Calculated properties

[HSE06] elemental silicon-I, interstitial H complexed with interstitial Fe, charge +1, spin 1, about Cs symmetry, nucleus: Si with 4 Si at 2.34 to 2.36 Å and 1 H at 2.41 Å, 4.63 Å from the atom with the most spin: net spin on the atom (in its Voronoi cell) = -0.013 electrons, net s spin on the atom (in its PAW sphere) = -0.003 electrons, net p spin on the atom (in its PAW sphere) = -0.004 electrons, net d spin on the atom (in its PAW sphere) = -0.001 electrons